TiAl3-type TaPt₃ was studied in r2SCAN, where its density equals 20.41 g/cm³, its energy above competing phases equals 12 meV/atom, its cohesive energy equals 7.01 eV/atom and its states at Fermi level equals 0.35 per eV per atom.
wurtzite MnO was studied in r2SCAN+U, where its largest atomic moment equals 4.01 μB, its magnetisation equals 0.00 T and its lead of parallel spins over the best other order equals -139 meV per magnetic atom. When MnO (phase not stated) is measured, the ordered moment is 4.58 μB (for Mn, type-II antiferromagnetic phase).
SrHgSn (P63mc) was studied in r2SCAN, where its formation energy equals -0.64 eV per atom.
Tl2CuScBr6 (Fm-3m) was studied in r2SCAN, where its formation energy equals -1.21 eV per atom.
CsSrAu₄ (P6/mmm, hexagonal) (element: Au) was studied in a learned potential, harmonic, on a structure that the potential relaxed and DFT didn't, where its lowest optical phonon at Γ (negative if imaginary) by a learned potential equals 37 cm⁻¹, its highest phonon at Γ without the LO shift by a learned potential equals 127 cm⁻¹, its lowest phonon among the waves that double the cell (negative if imaginary) by a learned potential equals -12 cm⁻¹ and its top of the phonon spectrum by a learned potential equals 138 cm⁻¹.
SrCaPb₂S₄ (P4/nmm, tetragonal) was studied in r2SCAN, where its mean electron effective mass equals 0.31 electron masses.
2H-CuScO2 (P63/mmc) was studied in r2SCAN, where its electronic permittivity equals 5.50, its lowest optical vibration at Γ equals 52 cm⁻¹, its highest vibration at Γ, with the longitudinal shift equals 747 cm⁻¹ and its mean frequency of the polar vibrations equals 310 cm⁻¹.
YBiOS2 (P4/nmm) was studied in r2SCAN+rVV10, where its net magnetic moment equals 0.00 μB per atom.